Calculated properties

| Crystal | Symmetry | experimental value | Functional | Calculated largest energy gap near the Fermi level [eV] | Calculated gap between the highest occupied and lowest unoccupied levels [eV] |
|---|---|---|---|---|---|
| Sc2Se3 | #166 | Sc2Se3 (Fddd): band gap 2.13 eV | LDA | 1.070 | 1.070 |
| KHg2AlS4 | I222 | - | r2SCAN+rVV10 | 1.774 | 1.774 |